With hybrid DFT (HSE06), we obtain for the (11$\bar{2}$0) surface of SrMgGa$_4$ in P$\bar{6}$m2 (6.6 Å thick film) an electronic DOS in a window of about ±0.2 eV centered on the Fermi energy of 0.395 states/eV per atom.

With DFT (r2SCAN), we obtain for the neutral titanium vacancy (14-fold site) in Ti$_5$Ge$_3$ in Fmmm (periodic cell with 32 atoms) an electronic DOS in a window of about ±0.4 eV centered on the Fermi energy of 0.952 states/eV per atom.